Computed values

Compound; Case; Method; Remark; Result
the reaction TiI4* → TiI3* + I* on Si/Ti-terminated C54-TiSi2(131) (axes a < b < c); -; rev-vdW-DF2; "this method missed its lab check; the saddle has no imaginary mode on a rigid slab; it probably has a faster way to split"; "activation barrier from the adsorbed reactant 0.04 eV; energy of the transition state relative to the gas-phase reactant -4.02 eV"
loss of one H atom from adsorbed Ti(CH3)2 to the surface, forming Ti(CH2)(CH3)* and H*, on Al-terminated Al3Ti(110); -; RPBE//rev-vdW-DF2; the barrier may be too low, as DFT didn't follow the whole path; activation barrier from the adsorbed reactant 0.82 eV
the reaction C2H4* → CH2CH* + H* on Si-terminated ZrSi2(021) (axes c < a < b); -; rev-vdW-DF2; "this method missed its lab check; the barrier may be too low, as DFT didn't follow the whole path"; "activation barrier from the adsorbed reactant 0.88 eV; energy of the transition state relative to the gas-phase reactant -0.37 eV"
BH* dissociation to B* and H* on the Mo(321) surface; -; RPBE//rev-vdW-DF2; -; activation barrier from the adsorbed reactant 0.39 eV
CH2CNC* → CHCNC* + H* on Ru(10-15); -; r2SCAN+rVV10//rev-vdW-DF2; the same calculation in rev-vdW-DF2 missed its lab check; activation barrier from the adsorbed reactant 0.94 eV
loss of one H atom from adsorbed CH3C(C)N to the surface, forming CH2C(C)N* and H*, on Al-terminated Al3Ta(110); -; optB88-vdW//rev-vdW-DF2; the same calculation in rev-vdW-DF2 missed its lab check; activation barrier from the adsorbed reactant 1.46 eV
reaction Mo((CH3)3CNH)((CH3)3CN)(NH3)* → Mo((CH3)3CNH)((CH3)3CN)(NH2)* + H* on Mo/N-terminated β-Mo2N(001); -; optB88-vdW//rev-vdW-DF2; "the same calculation in rev-vdW-DF2 missed its lab check; the program warned about an electronic state; the barrier may be too low, as DFT didn't follow the whole path"; activation barrier from the adsorbed reactant 0.83 eV
the reaction B2* → 2 B* on Ir(111); -; optB88-vdW//rev-vdW-DF2; the same calculation in rev-vdW-DF2 missed its lab check; activation barrier from the adsorbed reactant 0.71 eV
CH3C(O)NCH* → CH3C(O)NC* + H* on Rh(111); -; RPBE//rev-vdW-DF2; the saddle has no imaginary mode on a rigid slab; activation barrier from the adsorbed reactant 0.26 eV
loss of one H atom from adsorbed C2H4 to the surface, forming CH2CH* and H*, on Al-terminated RuAl(100); -; RPBE//rev-vdW-DF2; -; "activation barrier from the adsorbed reactant 1.32 eV; energy of the transition state relative to the gas-phase reactant 0.82 eV"
surface dissociation step CH3N(CH2)CH3* + * → CH3N(CH2)CH2* + H* on Al/Rh-terminated RhAl(110); -; optB88-vdW//rev-vdW-DF2; the same calculation in rev-vdW-DF2 missed its lab check; activation barrier from the adsorbed reactant 0.87 eV
the reaction NbF5* → NbF4* + F* on Si-terminated NbSi2(10-12); -; RPBE//rev-vdW-DF2; "the reactant is unbound in this method, so this means little; the top lies below the separated reactants or products"; activation barrier from the adsorbed reactant -0.03 eV
the reaction WI4* → WI3* + I* on Si-terminated tetragonal WSi2(112); -; RPBE//rev-vdW-DF2; the surface itself rearranges; activation barrier from the adsorbed reactant 0.02 eV
loss of one H atom from adsorbed CHNH2 to the surface, forming CHNH* and H*, on Si-terminated CoSi2(111); -; RPBE//rev-vdW-DF2; -; activation barrier from the adsorbed reactant 0.85 eV
NH2* dissociation to NH* and H* on Mo/Si-terminated t-MoSi2(110); -; r2SCAN+rVV10//rev-vdW-DF2; "the same calculation in rev-vdW-DF2 missed its lab check; a much lower path may exist"; activation barrier from the adsorbed reactant 1.20 eV
decomposition H2O* → OH* + H* over Al-terminated γ-TiAl(110); -; optB88-vdW//rev-vdW-DF2; the same calculation in rev-vdW-DF2 missed its lab check; "activation barrier from the adsorbed reactant 0.33 eV; energy of the transition state relative to the gas-phase reactant -0.21 eV"
dissociation of adsorbed SiH3SiH2SiH2 into adsorbed SiH3SiH2 and SiH2 on the Si-terminated Mo3Si(110) surface; -; RPBE//rev-vdW-DF2; "an adsorbate has partly split; further bonds break past the saddle"; activation barrier from the adsorbed reactant 0.47 eV
reaction Co(tmeda)Cl2* → CoCl2* + tmeda* on Al/Co-terminated CoAl(110); tmeda: tetramethylethylenediamine; rev-vdW-DF2; "this method missed its lab check; only an estimate, as no saddle converged"; "activation barrier from the adsorbed reactant 0.72 eV; energy of the transition state relative to the gas-phase reactant -1.33 eV"
AlH(CH3)Cl(ads) → Al(CH3)Cl(ads) + H(ads) on Al-terminated θ-phase CuAl2(001); -; rev-vdW-DF2; this method missed its lab check; "activation barrier from the adsorbed reactant 0.52 eV; energy of the transition state relative to the gas-phase reactant -1.23 eV"
Al(iPr-amd)(CH3)* → Al(CH3)* + iPr-amd* on Al/Ni-terminated NiAl(110); iPr-amd: N,N'-diisopropylacetamidinate; RPBE//rev-vdW-DF2; DFT didn't follow the whole path; activation barrier from the adsorbed reactant 1.07 eV
the reaction SiCl3N(C(CH3)(NCH3))(CH3)* → Me-amd* + SiCl3* on Co/Si-terminated CoSi(100); Me-amd: N,N'-dimethylacetamidinate; r2SCAN+rVV10//rev-vdW-DF2; "the same calculation in rev-vdW-DF2 missed its lab check; a lower, chelated state may have been missed; DFT didn't follow the whole path; the slab's lower magnetic state isn't used"; activation barrier from the adsorbed reactant 0.24 eV
the reaction H2* → 2 H* on Al/Sc-terminated Al3Sc(111) precovered with 13.8 N per nm²; 1.16 nm² cell; rev-vdW-DF2; "this method missed its lab check on clean surfaces' barriers; the surface itself rearranges; the layer rearranges into a lower form than its reference; counts from the reactant's rearranged layer; the layer is metastable"; "activation barrier from the adsorbed reactant 0.73 eV; reverse activation barrier from the separately adsorbed products 2.23 eV"
the reaction SiH2OC(CF3)(CHC(CF3)(O))* → SiHOC(CF3)(CHC(CF3)(O))* + H* on Cu(111); -; rev-vdW-DF2; this method missed its lab check; activation barrier from the adsorbed reactant 0.40 eV
the reaction Ti(cyclo[CCHCHCHCH])(Cp)* → Ti(Cp)* + cyclo[CCHCHCHCH]* on Si-terminated TiSi(210) (axes b < c < a); -; rev-vdW-DF2; this method missed its lab check; activation barrier from the adsorbed reactant 0.40 eV
CH3NCH2* → CH3NCH* + H* on W(110); -; optB88-vdW//rev-vdW-DF2; the same calculation in rev-vdW-DF2 missed its lab check; "activation barrier from the adsorbed reactant 0.30 eV; energy of the transition state relative to the gas-phase reactant -2.41 eV"
the reaction HCOOH* → CHOH* + O* on Ni(111); -; optB88-vdW//rev-vdW-DF2; the same calculation in rev-vdW-DF2 missed its lab check; "activation barrier from the adsorbed reactant 1.08 eV; energy of the transition state relative to the gas-phase reactant 0.37 eV"
H transfer from adsorbed SiHI2 to the Ni/Si-terminated NiSi(010) surface (unit cell with b < a < c) to give SiI2* and H*; -; RPBE//rev-vdW-DF2; "a bond is so stretched that an adsorbate may be little more than its pieces; the barrier may be far too high, as the path may not begin at the reactant's lowest pose"; activation barrier from the adsorbed reactant 0.19 eV
the reaction Ti(N(CH3)2)(NH2)(Cp)* → Ti(HN(CH3)2)Cp(NH)* on N/Ti-terminated TiN(100); -; RPBE//rev-vdW-DF2; further bonds break past the saddle; activation barrier from the adsorbed reactant 1.68 eV
dissociation of adsorbed CHCCH into adsorbed CHC and CH on the Si-terminated TaSi2(10-12) surface; -; optB88-vdW//rev-vdW-DF2; "the same calculation in rev-vdW-DF2 missed its lab check; the surface itself rearranges"; activation barrier from the adsorbed reactant 1.18 eV